m-HfO2, pair made of a Ti-on-Hf substitution and a F-on-O substitution (TiHf–FO), O site, CN = 3 (Hf), d_avg = 2.08 Å, M = 0 μB (q = +1), 1 μB (q = 0), metastable at q = 0 by r²SCAN (remark: such values missed their lab check) -> Franck–Condon energy EFC in final charge state +1, from the ground-state geometry of initial charge state 0 0.96 eV, Huang–Rhys factor for lattice relaxation after the charge-state change 0 → +1, evaluated in charge state +1 18, effective phonon energy at charge +1, +1/0 configuration coordinate 46 meV, Franck–Condon energy EFC in final charge state 0, from the ground-state geometry of initial charge state +1 0.97 eV, Huang–Rhys factor for lattice relaxation after the charge-state change +1 → 0, evaluated in charge state 0 19, effective phonon energy at charge 0, +1/0 configuration coordinate 44 meV
near-interface P vacancy in a pseudomorphic In0.5Ga0.5As/InP(001) heterostructure, depth 2.3 Å in InP from interface 1, 4 In nearest neighbours by HISS (remark: one site in one model; the same calculation in HSE06 missed its lab check) -> effective electron correlation energy, U_eff, of the defect in charge state +2 -0.38 eV, effective electron correlation energy, U_eff, of the defect in charge state +1 1.13 eV, effective electron correlation energy, U_eff, of the defect in charge state 0 -0.13 eV
vapor-phase conversion of Pt(CH2CHCH2)2 and Si2H6 into PtH(CH2CHCH2) and CH2CHCH2SiH2SiH3 by exchange of ligands by PW6B95-D3(BJ)//ωB97X-D3(BJ) (remark: not checked against measurements; a lower saddle may exist) -> relative enthalpy ΔH of the singlet TS in step 2 of 2 at 298 K (separated reactants as zero) 53.1 kJ/mol
the gas-phase protolysis MoH2(EtCp)2 + HCl → MoH(EtCp)2Cl + H2 by r2SCAN-D4//ωB97X-D3(BJ) (remark: the same calculation in ωB97M-V missed its lab check on activation energies) -> enthalpic barrier at 298 K from infinitely separated reactants along the singlet reaction path 95.5 kJ/mol
isolated AlN(10-10) slab of 6 cation planes built from the P6_3mc wurtzite phase, 3×2 cell, bare, 1 Sc_Al per 92 Å² cell, dopants in the middle layers by r2SCAN+rVV10 (remark: not checked against measurements) -> mean Sc ECoN 4.0, mean scandium bond length ⟨d⟩ 2.045 Å, average Bader charge on the scandium atoms 1.87 e, average change in the vectors between bonded atoms far from any dopant 0.01 Å
reaction Al(Me-amd)Cl* → Al(Me-amd)* + Cl* on Al-terminated NiAl(100), Me-amd: N,N'-dimethylacetamidinate by rev-vdW-DF2 -> dTS(Al-Cl), breaking bond 3.13 Å, absolute value of the transition-state imaginary frequency, frozen slab 40 1/cm, net QTAIM charge on the adsorbate in the transition state -2.74 e, ZPE correction to Ea,fwd -0.04 eV
vapor-phase conversion of TiHCl3 and SiH4 into TiH2Cl2 and SiH3Cl by exchange of ligands by ωB97X-D3(BJ) -> r(Ti–Cl) of the reacting bond in the first reactant 2.16 Å, MBO of the reacting Ti–Cl bond in reactant 1 1.17, atomic charge of Ti in the first reactant from Hirshfeld population analysis 0.44 e, d(Si–H) of the reacting bond in the second reactant 1.48 Å, Mayer bond order in reactant 2 of the Si–H bond involved in the reaction 0.96, Hirshfeld partial charge on the Si atom of the second reactant 0.29 e
post-reaction complex of the ligand exchange Al(C2H5)Cl2 + Zn(C2H5)2 → Al(C2H5)2Cl + Zn(C2H5)Cl in the gas phase, singlet state by PBE0-D3(BJ)//ωB97X-D3(BJ) (remark: not checked against measurements) -> enthalpy change from the free reactants at 298 K -119.0 kJ/mol
a-In–Ga–Zn–O with cation ratio In:Ga:Zn = 2:1:1, 17 O atoms (those within 4 Å of the defect) at an O vacancy with one H 2.6 Å away (charge -1; as H on metal; the missing O was bonded to 3 In; the metals nearest to the vacant site are In at 1.7 Å, In at 1.8 Å, In at 2.3 Å, In at 3.1 Å and Ga at 3.4 Å) by r²SCAN (remark: not checked against measurements; a learned potential made the glass; it may ionize in a larger cell; metals trap two of the electrons, and in HSE06 such forms are almost never as stable as charge +1; without the cell's charged background, about 0.2 eV higher per unit of positive charge) -> mean O 1s ΔBE (initial state, same atoms, defective minus defect-free) -0.11 eV
MgO (Fm-3m, #225), pair made of a N-on-O substitution and a B-on-Mg substitution (NO–BMg), charge +1, spin 1/2, about Cs symmetry, nucleus: N with 1 B at 1.44 Å and 5 Mg at 2.23 to 2.50 Å, part of the defect and with the most spin by PBEsol on HSE06 geometries (remark: this charge is never the stable one) -> ¹⁴N isotropic hyperfine coupling constant 13.3 MHz, nitrogen-14 anisotropic hyperfine parameter (A∥ − a)/2 28.1 MHz, CQ(¹⁴N) 3.82 MHz, integrated spin magnetization in the atom's Voronoi volume 0.587 electrons
AlV2C (P6_3/mmc, #194), Mo-on-Al substitution (Mo_Al) by PBEsol on r2SCAN geometries (remark: not checked against measurements) -> Mo impurity formation energy, referenced to bulk Mo and bulk Al 1.17 eV
a-Ga2O3 + 1 H2O (incorporated molecularly or as 2 OH), at a site beside a void where it rests at charge 0 as two hydroxyls, with O bonded to Ga at 1.82 Å, Ga at 2.08 Å, and O bonded to Ga at 1.88 Å, Ga at 1.98 Å, Fermi level at the conduction band minimum, against water vapour by r²SCAN (remark: a learned potential made the glass; not checked against measurements, and a related check on crystals missed; without dispersion; one site in one model) -> defect formation energy, q = 0 -1.58 eV
TiN(001)/amorphous HfO2/TiN(001), O atom (bonded to 2 Hf at 2.03 to 2.17 Å and 1 Ti at 2.15 Å; bonded to the added Ti; 4.3 Å into the amorphous HfO2 from the electrode's outer plane) at Ti on Hf's site (2.1 Å into the amorphous HfO2 from the electrode's outer plane) in a stack by LAK ΔSCF on r2SCAN geometries (remark: atoms' shifts narrowly missed their lab check; one small model of the interface; the stack has a lower, rebuilt form; the oxide's binding energies are probably too high) -> O 1s CEBE (zero at EF, scale calibrated to one measured line) 531.12 eV
a-In–Ga–Zn–O with cation ratio In:Ga:Zn = 4:1:1, H atom (neighbours Ga at 1.57 Å (which has 3 O), In at 1.99 Å (5 O); nearest O at 2.24 and 2.51 Å) at an O vacancy with one H 3.5 Å away (charge -1; as H on metal; the missing O was bonded to 2 In and 1 Ga; the metals nearest to the vacant site are In at 1.7 Å, In at 1.8 Å, In at 2.1 Å, In at 3.0 Å and In at 3.6 Å) by r²SCAN (remark: such values missed their lab check, which had only other elements; a learned potential made the glass; it may ionize in a larger cell; metals trap two of the electrons, and in HSE06 such forms are almost never as stable as charge +1) -> ²H quadrupolar coupling constant (C_Q) 0.095 MHz, η (EFG) 0.09
7-cation-layer (11-20) free-standing slab of La2O3 in the hexagonal P-3m1 phase, Miller indices referred to a 3.9 × 3.9 × 6.1 Å cell, clean surface by HSE06 on r2SCAN+rVV10 geometries (remark: not checked against measurements; the k-mesh can miss a band edge) -> two-surface average ionization energy (IE) 4.64 eV, EA (average of both surfaces) 0.86 eV, theoretical E_gap (counting any surface states) 3.78 eV
diamond (C), Sr at a substitutional site (SrC), q = +1, S = 3/2, without phonon–carrier scattering, n_def = 1×10²⁰ cm⁻³ by HSE06 (partly with r2SCAN force constants) + T-matrix and Boltzmann transport (remark: the same calculation in r2SCAN missed its lab check on dopants that give free carriers; leaves out scattering by the defect's spin or reorientation; from a small supercell, whose images affect the defect strongly) -> κ_lat(200 K) 591 W/m·K, κ_lat(400 K) 417 W/m·K, κ_lat(600 K) 386 W/m·K